DFT results

Ga2GeTe in I-42d
functional: HSE06 hybrid DFT
lattice thermal conductivity along a at 300 K by the Boltzmann equation in HSE06: 9.76 W/(m K)
lattice thermal conductivity along b at 300 K by the Boltzmann equation in HSE06: 9.76 W/(m K)
lattice thermal conductivity along c at 300 K by the Boltzmann equation in HSE06: 8.81 W/(m K)
free path beyond which half of the heat is carried at 300 K by the Boltzmann equation in HSE06: 92.6 nm
mean lattice thermal conductivity with one isotope of each element at 300 K by the Boltzmann equation in HSE06: 9.70 W/(m K)
share of the heat-carrying phonons' scattering that is by four-phonon collisions at 300 K by the Boltzmann equation in HSE06: 10.0 %

ZnGa4As4S in R3m
functional: HSE06 hybrid DFT
lattice thermal conductivity along a at 300 K by the Boltzmann equation in HSE06: 22.03 W/(m K)
lattice thermal conductivity along b at 300 K by the Boltzmann equation in HSE06: 22.03 W/(m K)
lattice thermal conductivity along c at 300 K by the Boltzmann equation in HSE06: 16.83 W/(m K)
free path beyond which half of the heat is carried at 300 K by the Boltzmann equation in HSE06: 222.2 nm
mean lattice thermal conductivity with one isotope of each element at 300 K by the Boltzmann equation in HSE06: 20.66 W/(m K)
share of the heat-carrying phonons' scattering that is by four-phonon collisions at 300 K by the Boltzmann equation in HSE06: 9.0 %

X2-Sc2SiO5
functional: HSE06 hybrid DFT
lattice thermal conductivity along a at 300 K by the Boltzmann equation in HSE06: 3.49 W/(m K)
lattice thermal conductivity along b at 300 K by the Boltzmann equation in HSE06: 2.85 W/(m K)
lattice thermal conductivity along c at 300 K by the Boltzmann equation in HSE06: 3.08 W/(m K)
free path beyond which half of the heat is carried at 300 K by the Boltzmann equation in HSE06: 17.0 nm
mean lattice thermal conductivity with one isotope of each element at 300 K by the Boltzmann equation in HSE06: 3.09 W/(m K)
share of the heat-carrying phonons' scattering that is by four-phonon collisions at 300 K by the Boltzmann equation in HSE06: 12.8 %
measured: thermal conductivity = 7.5 W/(m K) (monoclinic C2/c, single crystal, 303 K, undoped)

Bi2WO6 in Aea2
functional: HSE06 hybrid DFT
lattice thermal conductivity along a at 300 K by the Boltzmann equation in HSE06: 2.30 W/(m K)
lattice thermal conductivity along b at 300 K by the Boltzmann equation in HSE06: 1.27 W/(m K)
lattice thermal conductivity along c at 300 K by the Boltzmann equation in HSE06: 2.57 W/(m K)
free path beyond which half of the heat is carried at 300 K by the Boltzmann equation in HSE06: 2.8 nm
mean lattice thermal conductivity with one isotope of each element at 300 K by the Boltzmann equation in HSE06: 2.05 W/(m K)
share of the heat-carrying phonons' scattering that is by four-phonon collisions at 300 K by the Boltzmann equation in HSE06: 12.0 %

CaSc2O4 in Pnma
functional: HSE06 hybrid DFT
lattice thermal conductivity along a at 300 K by the Boltzmann equation in HSE06: 4.68 W/(m K)
lattice thermal conductivity along b at 300 K by the Boltzmann equation in HSE06: 11.07 W/(m K)
lattice thermal conductivity along c at 300 K by the Boltzmann equation in HSE06: 4.64 W/(m K)
free path beyond which half of the heat is carried at 300 K by the Boltzmann equation in HSE06: 19.8 nm
mean lattice thermal conductivity with one isotope of each element at 300 K by the Boltzmann equation in HSE06: 6.83 W/(m K)
share of the heat-carrying phonons' scattering that is by four-phonon collisions at 300 K by the Boltzmann equation in HSE06: 9.3 %

LiSrAs in Pnma
functional: HSE06 hybrid DFT
lattice thermal conductivity along a at 300 K by the Boltzmann equation in HSE06: 2.29 W/(m K)
lattice thermal conductivity along b at 300 K by the Boltzmann equation in HSE06: 3.41 W/(m K)
lattice thermal conductivity along c at 300 K by the Boltzmann equation in HSE06: 1.91 W/(m K)
free path beyond which half of the heat is carried at 300 K by the Boltzmann equation in HSE06: 16.4 nm
mean lattice thermal conductivity with one isotope of each element at 300 K by the Boltzmann equation in HSE06: 2.55 W/(m K)
share of the heat-carrying phonons' scattering that is by four-phonon collisions at 300 K by the Boltzmann equation in HSE06: 13.0 %

Ba2Cu2CoO2S2 in I4/mmm
functional: HSE06 hybrid DFT
remark: without scattering by spins
lattice thermal conductivity along a at 300 K by the Boltzmann equation in HSE06: 2.71 W/(m K)
lattice thermal conductivity along b at 300 K by the Boltzmann equation in HSE06: 2.71 W/(m K)
lattice thermal conductivity along c at 300 K by the Boltzmann equation in HSE06: 1.22 W/(m K)
mean lattice thermal conductivity with one isotope of each element at 300 K by the Boltzmann equation in HSE06: 2.22 W/(m K)
lattice thermal conductivity in its best direction at 300 K by the Boltzmann equation in HSE06: 2.71 W/(m K)

KNiGaF6 in P312
functional: HSE06 hybrid DFT
remark: without scattering by spins
lattice thermal conductivity along a at 300 K by the Boltzmann equation in HSE06: 3.97 W/(m K)
lattice thermal conductivity along b at 300 K by the Boltzmann equation in HSE06: 3.97 W/(m K)
lattice thermal conductivity along c at 300 K by the Boltzmann equation in HSE06: 1.08 W/(m K)
mean lattice thermal conductivity with one isotope of each element at 300 K by the Boltzmann equation in HSE06: 3.02 W/(m K)
lattice thermal conductivity in its best direction at 300 K by the Boltzmann equation in HSE06: 3.97 W/(m K)

Al5As3Se3 in Pmm2
functional: HSE06 hybrid DFT
lattice thermal conductivity along a at 300 K by the Boltzmann equation in HSE06: 23.23 W/(m K)
lattice thermal conductivity along b at 300 K by the Boltzmann equation in HSE06: 9.06 W/(m K)
lattice thermal conductivity along c at 300 K by the Boltzmann equation in HSE06: 13.44 W/(m K)
free path beyond which half of the heat is carried at 300 K by the Boltzmann equation in HSE06: 101.0 nm
mean lattice thermal conductivity with one isotope of each element at 300 K by the Boltzmann equation in HSE06: 16.11 W/(m K)
share of the heat-carrying phonons' scattering that is by four-phonon collisions at 300 K by the Boltzmann equation in HSE06: 14.1 %

Cu2MgSiSe2S2 in C2
functional: HSE06 hybrid DFT
lattice thermal conductivity along a at 300 K by the Boltzmann equation in HSE06: 4.21 W/(m K)
lattice thermal conductivity along b at 300 K by the Boltzmann equation in HSE06: 4.16 W/(m K)
lattice thermal conductivity along c at 300 K by the Boltzmann equation in HSE06: 4.42 W/(m K)
free path beyond which half of the heat is carried at 300 K by the Boltzmann equation in HSE06: 120.2 nm
mean lattice thermal conductivity with one isotope of each element at 300 K by the Boltzmann equation in HSE06: 4.22 W/(m K)
share of the heat-carrying phonons' scattering that is by four-phonon collisions at 300 K by the Boltzmann equation in HSE06: 12.3 %

CuIn2Se3I in Cm
functional: HSE06 hybrid DFT
lattice thermal conductivity along a at 300 K by the Boltzmann equation in HSE06: 2.05 W/(m K)
lattice thermal conductivity along b at 300 K by the Boltzmann equation in HSE06: 3.61 W/(m K)
lattice thermal conductivity along c at 300 K by the Boltzmann equation in HSE06: 1.74 W/(m K)
free path beyond which half of the heat is carried at 300 K by the Boltzmann equation in HSE06: 52.0 nm
mean lattice thermal conductivity with one isotope of each element at 300 K by the Boltzmann equation in HSE06: 2.46 W/(m K)
share of the heat-carrying phonons' scattering that is by four-phonon collisions at 300 K by the Boltzmann equation in HSE06: 19.0 %

Ag2ZnSiTe4 in I-4
functional: HSE06 hybrid DFT
lattice thermal conductivity along a at 300 K by the Boltzmann equation in HSE06: 1.41 W/(m K)
lattice thermal conductivity along b at 300 K by the Boltzmann equation in HSE06: 1.41 W/(m K)
lattice thermal conductivity along c at 300 K by the Boltzmann equation in HSE06: 1.39 W/(m K)
free path beyond which half of the heat is carried at 300 K by the Boltzmann equation in HSE06: 76.0 nm
mean lattice thermal conductivity with one isotope of each element at 300 K by the Boltzmann equation in HSE06: 1.42 W/(m K)
share of the heat-carrying phonons' scattering that is by four-phonon collisions at 300 K by the Boltzmann equation in HSE06: 20.9 %